Simulation summary

Task: estimate the MEAM (force field) result for tetragonal MnFeCo$_6$ (P4/mmm, no. 123).
Answer: lowest optical phonon at the zone centre (negative if imaginary) 136.1 cm⁻¹

Task: estimate the GFN1-xTB (tight binding) result for trigonal Ga$_2$AlP$_3$ (P3m1, no. 156).
Answer: lowest optical phonon at the zone centre (negative if imaginary) 46.56 cm⁻¹

Task: estimate the DFT-PBEsol result for rhombohedral Sb (under +2.25% shear between [0001] and [1$\bar{1}$00]).
Answer: lowest optical phonon at the zone centre (negative if imaginary) 82.00 cm⁻¹

Q: What does DFT (r2SCAN) give for cubic ReO$_3$ (Pm$\bar{3}$m, no. 221) (+2% strain along the [001] axis, no transverse cell relaxation)?
A: The lowest optical phonon at the zone centre (negative if imaginary) is 280.4 cm⁻¹.

Task: estimate the DFT-PBE result for 2H-CuGaO$_2$ ((0001) in-plane biaxial strain of +1.6%).
Answer: lowest optical phonon at the zone centre (negative if imaginary) 46.71 cm⁻¹

Q: What does MACE-MPA-0 (machine-learned potential) give for tetragonal In$_2$Ga$_3$As$_5$ (I$\bar{4}$m2, no. 119) (+2.25% [110] uniaxial strain)?
A: The lowest optical phonon at the zone centre (negative if imaginary) is 48.01 cm⁻¹.

Q: What does PET-OMAD-S (machine-learned potential) give for an isolated sheet of MoSe$_2$ (uniaxially strained in-plane by +2%, normal to a shortest lattice vector, remaining dimensions unchanged)?
A: The lowest optical phonon at the zone centre (negative if imaginary) is 160.9 cm⁻¹.

Task: estimate the r2SCAN+D3(BJ) result for tetragonal ZnSe (P4/nmm, no. 129) ((001) in-plane biaxial strain of -1.5%).
Answer: lowest optical phonon at the zone centre (negative if imaginary) 88.08 cm⁻¹

Task: estimate the MACE-MPA-0 (machine-learned potential) result for orthorhombic KLiTa$_2$S$_6$ (Cmmm, no. 65).
Answer: lowest optical phonon at the zone centre (negative if imaginary) -240.2 cm⁻¹

Task: estimate the PET-MAD-S 1.6+D3(BJ) (machine-learned potential) result for orthorhombic SiPCl (Ima2, no. 46) (remark: doubtful: it relaxed to a cell whose proportions differ from the given one's by over 8%).
Answer: lowest optical phonon at the zone centre (negative if imaginary) 74.91 cm⁻¹

Task: estimate the DFT-PBEsol result for monoclinic Nb$_2$VRe (P2/m, no. 10) (+1% [010] uniaxial strain).
Answer: lowest optical phonon at the zone centre (negative if imaginary) 154.4 cm⁻¹

Task: estimate the DFT-PBEsol result for an isolated sheet of MgI$_2$ (-1.6% in-plane uniaxial strain perpendicular to the shortest lattice vector).
Answer: lowest optical phonon at the zone centre (negative if imaginary) 62.42 cm⁻¹

Q: What does PET-OMAD-S (machine-learned potential) give for tetragonal SrAuSi$_3$ (I4mm, no. 107) ((001) in-plane biaxial strain of +1.5%)?
A: The lowest optical phonon at the zone centre (negative if imaginary) is 96.20 cm⁻¹.

Q: What does GFN1-xTB (tight binding) give for wurtzite CuCl (P63mc) (-1.5% biaxial strain in the (0001) plane)?
A: The lowest optical phonon at the zone centre (negative if imaginary) is 50.77 cm⁻¹.

Task: estimate the DFT (r2SCAN) result for hexagonal AgAl (P$\bar{6}$m2, no. 187).
Answer: lowest optical phonon at the zone centre (negative if imaginary) 130.5 cm⁻¹

Q: What does DFT-PBEsol give for cubic Fe$_3$AlC (Pm$\bar{3}$m, no. 221) (lattice parameters set to Ti$_3$AlC values)?
A: The lowest optical phonon at the zone centre (negative if imaginary) is 107.8 cm⁻¹.

Task: estimate the MACE-MPA-0 (machine-learned potential) result for Sn2Si3C5 (Cm).
Answer: lowest optical phonon at the zone centre (negative if imaginary) 106.7 cm⁻¹

Task: estimate the DFT-PBE result for InBPSb (Pmm2).
Answer: lowest optical phonon at the zone centre (negative if imaginary) 55.41 cm⁻¹

Q: What does SevenNet-l3i5 (machine-learned potential) give for monoclinic Ga$_2$AlBN$_4$ (Pm, no. 6)?
A: The lowest optical phonon at the zone centre (negative if imaginary) is -222.2 cm⁻¹.

Q: What does PBE+D4 give for trigonal GaBNAs (P3m1, no. 156)?
A: The lowest optical phonon at the zone centre (negative if imaginary) is 141.3 cm⁻¹.

Q: What does MACE-MPA-0 (machine-learned potential) give for orthorhombic TiSi (Cmmm, no. 65) ((010) in-plane biaxial strain of -1%)?
A: The lowest optical phonon at the zone centre (negative if imaginary) is 138.8 cm⁻¹.

Q: What does DFT-PBE give for WC-type TaAs?
A: The lowest optical phonon at the zone centre (negative if imaginary) is 237.5 cm⁻¹.

Task: estimate the PET-OMat-S (machine-learned potential) result for orthorhombic InAlAsSb (Pmm2, no. 25) (lattice parameters set to InAlPSb values).
Answer: lowest optical phonon at the zone centre (negative if imaginary) 49.86 cm⁻¹

Q: What does DFT-PBEsol give for hexagonal K$_2$SeO (P6$_3$mc, no. 186)?
A: The lowest optical phonon at the zone centre (negative if imaginary) is 40.32 cm⁻¹.